Simulation summary

Ti2Cu3Ga3 (No. 47)
functional: r²SCAN
orbital-resolved DOS at E_F for Ti 3d (eV⁻¹ per Ti atom): 1.49
orbital-resolved DOS at E_F for Cu 3d (eV⁻¹ per Cu atom): 0.20
orbital-resolved DOS at E_F for Ga 4s (eV⁻¹ per Ga atom): 0.024
orbital-resolved DOS at E_F for Ga 4p (eV⁻¹ per Ga atom): 0.25

TaNbO5 (No. 14)
functional: r²SCAN
cohesive energy including spin-orbit coupling: 6.91 eV/atom